DFT results

Formula & Symmetry & System & Theory & Remark & Result \\
\hline
Fe$_{3}$Ni$_{12}$Pd & #123 & - & r2SCAN + spin-orbit coupling & - & anisotropy constant K -0.13 MJ/m³; E$_{MCA}$ -0.0099 meV per magnetic atom \\
ZrNbMn$_{2}$ & #123 & - & r2SCAN + spin-orbit coupling & - & orbital moment per Zr atom (M ∥ c) -0.030 μ_B; orbital moment per Zr atom (M ∥ a) -0.020 μ_B \\
VWIrPt & #47 & 193Ir Mössbauer effect & r2SCAN meta-GGA & - & nuclear quadrupole splitting of Ir -1.22 mm/s; main component V$_{zz}$ of the EFG tensor at Ir -7.84 ×10²¹ V/m²; η of the EFG at Ir 0.20 \\
Ti3GeC2 & P63/mmc & - & r2SCAN0 & - & formation energy per atom -0.98 eV per atom \\
LuCr4Al8 & I4/mmm & - & r2SCAN + spin-orbit coupling & - & anisotropy constant K -0.26 MJ/m³ \\
BaAu$_{2}$SiTe$_{4}$ & #23 & - & r2SCAN+rVV10 & - & Au quadrupolar coupling constant C$_{Q}$ (absolute value) 474 MHz; highest NQR transition frequency for Au 238 MHz \\
cuspidine (Ca$_{4}$Si$_{2}$O$_{7}$F$_{2}$) & - & point defect Vac$_{O}$, Wyckoff 4e, x = 0.3, y = 0.54, z = 0.84 & DD-RSH-CAM & - & (2+/0) level relative to the valence band maximum 5.78 eV; (2+/0) level's depth below the conduction band minimum 3.14 eV \\
Zr6MoCo5 & Cmmm & - & r2SCAN + spin-orbit coupling & - & anisotropy constant K 0.0030 MJ/m³; E$_{MCA}$ 0.0007 meV per magnetic atom \\
BeS & #186 & negative charge carriers (e⁻) & HSE06 + spin-orbit coupling & - & S at carrier concentration 1e+18 cm⁻³ and T = 600 K -564 uV/K; S at carrier concentration 1e+19 cm⁻³ and T = 600 K -367 uV/K; S at carrier concentration 1e+20 cm⁻³ and T = 600 K -174 uV/K; S at carrier concentration 1e+21 cm⁻³ and T = 600 K -51 uV/K \\
BP(111)B [F-43m]/NiBr$_{2}$(0001) [R-3m] & - & - & r2SCAN+rVV10 & - & work of separation 0.27 J/m²; shortest interfacial contact distance 3.54 Å; interface dipole -0.26 eV \\
Ca$_{8}$Ag$_{2}$Au & #12 & - & r2SCAN meta-GGA & - & main component V$_{zz}$ of the EFG tensor at Au -7.79 ×10²¹ V/m²; η of the EFG at Au 0.74; Au quadrupolar coupling constant C$_{Q}$ (absolute value) 103 MHz; highest NQR transition frequency for Au 56.0 MHz \\
Nb$_{2}$VPd$_{9}$ & #123 & - & r2SCAN meta-GGA & - & Bader partial charge averaged over Nb sites 1.49 e; Bader partial charge averaged over V sites 1.17 e; Bader partial charge averaged over Pd sites -0.46 e \\
CeIrAlH2 & P63/mmc & - & r2SCAN meta-GGA & - & main component V$_{zz}$ of the EFG tensor at Ir -5.79 ×10²¹ V/m²; η of the EFG at Ir 0.20; Ir quadrupolar coupling constant C$_{Q}$ (absolute value) 114 MHz; highest NQR transition frequency for Ir 57.5 MHz \\
InAlN2 & Pmc21 & O on N's site, site 2b at 0.5 0.37 0.15, in equilibrium with the phases into which the crystal would decompose & r2SCAN with HSE06 band edges & - & defect formation enthalpy with the Fermi energy at midgap -0.18 eV \\
Hf$_{x}$Cr$_{1-x}$O$_{2}$ (x = 0.625) & #14 & random solid solution & r2SCAN meta-GGA & - & net spin moment m$_{s}$ 0.00 μB/atom; relative volume deviation from Vegard's law 0.8 % \\
Ba$_{3}$Si$_{2}$P$_{4}$ & #15 & negative charge carriers (e⁻) & r2SCAN + spin-orbit coupling & The undoped crystal's own electrons and holes change the coefficient by 10 μV/K or more up to 10¹⁸ per cm³ at 900 K, and the second set's often at heavier doping and lower temperature too. Those values hang on the gap, and on giving electrons and holes the same relaxation time. r2SCAN usually makes a gap too narrow. HSE06 gives these bands a gap of 1.24 eV & (S²σ/τ)_max at T = 600 K subject to abs(S) ≥ 100 μV/K 23 ×10¹⁰ W/(m K² s) \\